DFT (r2SCAN) gives ErAgPb in P-62m a mean on site force constant (Er) of 80 N/m, a mean on site force constant (Ag) of 58 N/m and a mean on site force constant (Pb) of 121 N/m. DFT (r2SCAN) gives monoclinic Na4MgSi2Se6 in C2 a mean on site force constant (Na) of 29 N/m, a mean on site force constant (Mg) of 53 N/m, a mean on site force constant (Si) of 257 N/m and a mean on site force constant (Se) of 106 N/m. r2SCAN+rVV10 gives rhombohedral HgGa4Sb4Te in R3m a mean on site force constant (Hg) of 76 N/m, a mean on site force constant (Ga) of 128 N/m, a mean on site force constant (Sb) of 150 N/m and a mean on site force constant (Te) of 114 N/m. r2SCAN+rVV10 gives tetragonal AgIn5Se8 in P-42m a mean on site force constant (Ag) of 50 N/m, a mean on site force constant (In) of 138 N/m and a mean on site force constant (Se) of 115 N/m. DFT (r2SCAN) gives cubic Tm2O3 a mean on site force constant (Tm) of 271 N/m and a mean on site force constant (O) of 184 N/m. r2SCAN+rVV10 predicts that rhombohedral Ca4MgTe5 in R-3m has a mean on site force constant (Ca) of 67 N/m, a mean on site force constant (Mg) of 39 N/m and a mean on site force constant (Te) of 73 N/m. DFT (r2SCAN) predicts that tetragonal Ga2SiSe in I-42d has a mean on site force constant (Ga) of 135 N/m, a mean on site force constant (Si) of 198 N/m and a mean on site force constant (Se) of 116 N/m. DFT (r2SCAN) predicts that rhombohedral MgRh2SnO6 in R3 has a mean on site force constant (Mg) of 160 N/m, a mean on site force constant (Rh) of 474 N/m, a mean on site force constant (Sn) of 401 N/m and a mean on site force constant (O) of 241 N/m.